[DFT-r2SCAN] Mn4C2PSe (space group P-6m2): formation energy = -0.2 eV per atom
[DFT-r2SCAN] Al5PtNi2 (space group I4/mmm, No. 139): formation energy = -0.6 eV per atom
[DFT-PBEsol] Ti3CoS6 (space group R3, No. 146), R3-ordered, unlike-pair fraction 45%: formation energy = -1.2 eV per atom
[DFT (LDA)] hexagonal Co3N, ferromagnetic (remark: doubtful: it includes the strain energy of another functional's geometry): formation energy = -0.1 eV per atom
[r2SCAN+rVV10] ScSb3Se6 (space group R-3m, No. 166): formation energy = -0.7 eV per atom
[DFT-PBEsol] CsMg3ZnBiAs2 (space group Pmm2): formation energy = -0.4 eV per atom
[DFT-r2SCAN] Mo3Au5 (space group Cmmm, No. 65): formation energy = 0.3 eV per atom
[DFT-r2SCAN] InGa3AsSb3 (space group Pmm2, No. 25): formation energy = -0.2 eV per atom